Mg7Mn5V4O16 [P-4m2, No. 115]; r²SCAN; shear modulus 96 GPa; modulus of elasticity in tension 242 GPa
PtGa2SiS6 [P21/c, No. 14]; r2SCAN+rVV10; formation energy per atom -0.7 eV/atom
SrInRuO5 [P212121, No. 19]; r²SCAN; formation energy with respect to competing phases 33 meV atom⁻¹
moganite-type aluminum phosphate(101) surface [P2/c, No. 13]; r²SCAN; ionization energy 8.2 eV
TiSi2N4 [R-3, No. 148]; r²SCAN; formation energy per atom -1.3 eV/atom
Pd2Ir2S5 [R-3m, No. 166]; r2SCAN+rVV10; formation energy per atom -0.3 eV/atom
AlTaSiO6 [I41md, No. 109]; HSE; volume per atom 9 Å³ per atom
ScNiPt2 [P4/mmm, No. 123]; r²SCAN; theoretical density 13.90 g/cm^3; formation energy with respect to competing phases -24 meV atom⁻¹; cohesive energy per atom 5.95 eV/atom; N(EF) 0.51 per eV per atom
CaZnS2 [P3m1, No. 156]; r²SCAN; theoretical density 3.20 g/cm^3; formation energy with respect to competing phases 166 meV atom⁻¹; cohesive energy per atom 3.92 eV/atom
brownmillerite-type dicalcium ferrite; r2SCAN+U; theoretical density 4.03 g/cm^3; formation energy with respect to competing phases -15 meV atom⁻¹ [observed: density = 4.03 g/cm³ (srebrodolskite, calculated from X-ray cell)]
Cu2Ni3O5 [C2/m, No. 12]; r2SCAN+U; shear modulus 79 GPa; modulus of elasticity in tension 208 GPa
Ag2TaSbO6(112) surface [Imma, No. 74]; r²SCAN (remark: may be polar); surface energy per unit area 1.1 J m⁻²
TiGe2N4 [P-3m1, No. 164]; r2SCAN+rVV10; net magnetization 0.0 Bohr magnetons per atom
Ni2FeSbO6 [Pna21, No. 33]; r2SCAN+U; theoretical density 5.92 g/cm^3; formation energy with respect to competing phases 52 meV atom⁻¹
CoAlB4 [Cmmm, No. 65]; r²SCAN; volume per atom 8 Å³ per atom
CaSb4Te4 [P-3m1, No. 164]; r2SCAN+rVV10; incompressibility 35 GPa
monoclinic TiO [C2/m]; r2SCAN+U; formation energy per atom -2.6 eV/atom [observed: formation enthalpy = -519.61 kJ/mol (s-A (low-temperature), 298 K)]
Ni2O(SO4)2·9H2O [P1, No. 1]; HSE06+D3 (remark: the magnetic order is undecided); largest atomic magnetic moment 1.75 μ_B; magnetization 0.14 T; energy of the lowest non-ferromagnetic order relative to the ferromagnetic state 0.0 meV per magnetic atom
Mn2TiO6 [Pc, No. 7]; r²SCAN; net magnetization 0.0 Bohr magnetons per atom
Cu5FeSc6O13 [P-6m2, No. 187]; r2SCAN+U (remark: the magnetic order is undecided); largest atomic magnetic moment 3.82 μ_B; magnetization 0.06 T; energy of the lowest non-ferromagnetic order relative to the ferromagnetic state -258 meV per magnetic atom
ZnP4 [P21/c]; HSE; HSE06 bulk modulus 66 GPa; modulus of rigidity from HSE06 40 GPa; Young's modulus calculated with HSE06 100 GPa
Co4Fe8V3O18(PO4)3 [C2, No. 5]; r2SCAN+U; theoretical density 4.19 g/cm^3; formation energy with respect to competing phases 36 meV atom⁻¹
RbAl(SeO4)2 [P-3]; AFQMC on cohesion (with the RPA's size correction); cohesive energy from auxiliary-field quantum Monte Carlo 4.18 eV/atom; fraction of the cohesive energy due to electron correlation 51 %
SrTiCu [I4/mmm, No. 139]; r²SCAN; volume per atom 27 Å³ per atom
Fe3GaO6 [Pna21, No. 33]; HSE; formation energy per atom -1.8 eV/atom
MnFeF5 [C2/c, No. 15]; r2SCAN+U; volume per atom 13 Å³ per atom
SnV7(BO3)8 [R-3, No. 148]; r2SCAN+U; volume per atom 9 Å³ per atom
BeMnO2 [Pna21, No. 33]; r2SCAN+U; formation energy per atom -2.5 eV/atom
CaLaMgNbO6 [P21]; r2SCAN+U; theoretical density 5.28 g/cm^3
CoBi3 [P2/c, No. 13], double counting: fixed, bands: r2scan, kelvin: 600; r2SCAN+DMFT at 600 K with a fixed double counting; magnetic-ion contribution to the states at the poorer edge of the DMFT gap (0 if there is no gap or a wide band sets it) 0.00 %
Ni3VO5 [Pca21]; r2SCAN+U; theoretical density 5.70 g/cm^3; formation energy with respect to competing phases 23 meV atom⁻¹
SrMn3O4(110) surface [P-43m, No. 215]; r2SCAN+U; ionization energy 3.6 eV